Formula, Symmetry, Case, Method, Remark, E_surf [J/m²], measured
(0 1 0) Ga2AlP2As surface, "Imm2, No. 44", film 3.9 angstroms in thickness, DFT (PBE), doubtful: it includes the strain energy of another functional's geometry, 0.6, -
(0 0 1) tetragonal rutile SnO2 surface, -, film 4.8 angstroms in thickness, rigid-ion Morse (force field), -, 2.7, -
(1 1 0) β-Sn surface, -, film 12.6 angstroms in thickness, DFT (PBE), -, 0.5, Sn (I41/amd): mean surface energy = 0.68 J/m² (solid at melting point)
(1 1 0) V2ZnAl surface, "P4/mmm, No. 123", film 7.3 angstroms in thickness, DFT (PBE), -, 2.0, -
(11-20) In2Ga2AlAs5 surface, "R3m, No. 160", film 4.2 angstroms in thickness, DFT (PBE), -, 0.4, -
(1 1 0) full-Heusler Co2ZrGa surface, -, film 4.2 angstroms in thickness, DFT (PBEsol), -, 1.8, -
B11 ZrAg, P4/nmm, "(001) surface, 13.1 Å film", DFT (r2SCAN), -, 2.5, -
(0001) TaNb2Ru9 surface, "P-3m1, No. 164", film 13.3 angstroms in thickness, SevenNet-0 (machine-learned potential), -, 2.1, -
TiNiCuZn, P4mm, "(110) surface, 4.3 Å film", PET-OMat-S (machine-learned potential), -, 1.4, -
(1 1 0) NbAs surface, "I4_1md, No. 109", film 8.5 angstroms in thickness, DFT (PBEsol), -, 2.1, -
(11-20) ScNbC2 surface, "R-3m, No. 166", film 6.4 angstroms in thickness, DFT (r2SCAN), -, 2.9, -
(0 0 1) ordered Ge0.5Si0.5O2 surface, "P2/c, No. 13", film 4.7 angstroms in thickness, vdW-DF-C09, doubtful: it includes the strain energy of another functional's geometry, 1.3, -
(1 1 0) TiWAgCu2 surface, "I4mm, No. 107", film 5.7 angstroms in thickness, DFT (PBEsol), -, 2.2, -
(0 0 1) alpha-MgH2 surface, -, film 15.0 angstroms in thickness, PET-MAD-S 1.6 (machine-learned potential), -, 0.8, -
Cd2SSe, P4/mmm, "(110) surface, 8.2 Å film", DFT (LDA), -, 0.4, -
(11-20) ordered Hf0.5Zr0.5N surface, "P-6m2, No. 187", film 7.9 angstroms in thickness, PET-OMat-S (machine-learned potential), -, 1.9, -